DFT results

Compound	Symmetry	Method	Remark	Computed band gap [eV]	experimental value
MgPtF<sub>6</sub>	R-3	HSE06	-	4.73	-
K<sub>4</sub>InI<sub>5</sub>	I4/mmm	HSE06	-	2.48	-
Ba6RhSe2I3	C2/m	HSE06	-	0.00	-
BaAgAlF<sub>6</sub>	P312	r²SCAN	-	3.55	-
HfIrPdGa	F-43m	HSE06	-	0.00	-
Li<sub>2</sub>CeN<sub>2</sub>	P-3m1	HSE06	-	2.71	-
YZrRh	Pnma	r²SCAN	-	0.00	-
Na<sub>2</sub>AmF<sub>6</sub>	P-1	HSE06	-	3.23	-
NiPdS<sub>2</sub>	P-4m2	HSE06	-	1.32	-
KNdCdCl<sub>6</sub>	P-31c	HSE06	4f levels left out	5.74	-
Li<sub>3</sub>Nd<sub>2</sub>(BO<sub>3</sub>)<sub>3</sub>	P2<sub>1</sub>/c	HSE06	4f levels left out	6.47	-
SrCu<sub>4</sub>P<sub>2</sub>	P4<sub>2</sub>/mnm	HSE06	-	0.00	-
Sc<sub>2</sub>Ga<sub>2</sub>Te	R-3m	r²SCAN	-	0.00	-
Ba<sub>3</sub>GeTe<sub>4</sub>	Pmn2<sub>1</sub>	HSE06	-	2.26	-
BaSrBiInO<sub>6</sub>	F-43m	HSE06	-	1.09	-
stannite-type Cu<sub>2</sub>MnSnSe<sub>4</sub>	-	HSE06	-	0.86	Cu2MnSnSe4 (kesterite, I-4): band gap 0.88 eV (direct)